{"formula": "Ta₂TiSi₆", "sg": "C222, no. 21", "case": "-2% strain applied along the [010] axis", "xc": "MACE-MPA-0 (machine-learned potential)", "energy relative to the unstrained structure [meV/atom]": 6.593, "applied uniaxial stress (σ > 0 for tension) [GPa]": -7.425}
{"formula": "GdVO4", "sg": "I41/amd", "case": "+1% biaxial strain in the (001) plane", "xc": "SevenNet-0 (machine-learned potential)", "energy relative to the unstrained structure [meV/atom]": 1.692, "mean in-plane stress (negative in compression) [GPa]": 1.859}
{"formula": "Li2CoRhO4", "sg": "C2/m", "case": "-1.5% biaxial strain in the (100) plane, other dimensions held", "xc": "PET-OMat-S (machine-learned potential)", "energy relative to the unstrained structure [meV/atom]": 4.800, "mean in-plane stress (negative in compression) [GPa]": -6.006}
{"formula": "AuNiO₂", "sg": "P4̄m2, no. 115", "case": "+2.4% strain applied along the [110] axis", "xc": "PET-OMat-S (machine-learned potential)", "energy relative to the unstrained structure [meV/atom]": 0.407, "applied uniaxial stress (σ > 0 for tension) [GPa]": 0.405}